Calculated properties

Calculations on BeCd6S7 in R3m with PET-OMat-S (machine-learned potential) (remark: without LO-TO splitting) yield a highest zone-center phonon frequency of 594 cm⁻¹.
Calculations on InIrS4 in #10 with PET-MAD-S 1.6 (machine-learned potential) (remark: without LO-TO splitting) yield a highest zone-center phonon frequency of 416 cm⁻¹.
Calculations on Sr2Fe2BiSbN in Cm with PET-OMat-S (machine-learned potential) (remark: without LO-TO splitting) yield a highest zone-center phonon frequency of 880 cm⁻¹.
With PET-OMat-S (machine-learned potential), we obtain for IrPt5Ge3 in #38 (remark: without LO-TO splitting) a highest zone-center phonon frequency of 256 cm⁻¹.
Calculations on Ag15Pt in #187 with GFN1-xTB (tight binding) (remark: without LO-TO splitting) yield a highest zone-center phonon frequency of 165 cm⁻¹.
With HISS, we obtain for CuAuSr2P2 in #187 (remark: without LO-TO splitting) a highest zone-center phonon frequency of 263 cm⁻¹.
With PBEsol, we obtain for W2ZrHfC4 in #10 (remark: without LO-TO splitting) a highest zone-center phonon frequency of 694 cm⁻¹.
Calculations on AlMnNb6 in #200 with PBEsol (remark: without LO-TO splitting) yield a highest zone-center phonon frequency of 319 cm⁻¹.
With PBEsol, we obtain for MgAl2GeO6 in R-3 (remark: without LO-TO splitting) a highest zone-center phonon frequency of 682 cm⁻¹.
With PET-OMat-S+D3(BJ) (machine-learned potential), we obtain for WGaScO6 in #163 (remark: without LO-TO splitting) a highest zone-center phonon frequency of 788 cm⁻¹.
With PET-OMat-S (machine-learned potential), we obtain for Ga3InZn4La4 in #6 (remark: without LO-TO splitting) a highest zone-center phonon frequency of 185 cm⁻¹.
Calculations on Sn6GeC5 in #156 with PET-OMat-S (machine-learned potential) (remark: without LO-TO splitting) yield a highest zone-center phonon frequency of 1190 cm⁻¹.